Calculated properties

According to r2SCAN, a neutral Cr monovacancy (V_{Cr}) (site 1 of 2) in Ta4Cr2C3 in #156 (simulation box of 36 atoms) has an electronic density of states near the Fermi level (within about 0.4 eV) of 0.432 states/eV per atom.
According to HISS+SOC, the (110) surface of Bi2OSF2 in Pmc21 (10.3 Å film) has a theoretical minimum vertical band gap of 3.187 eV.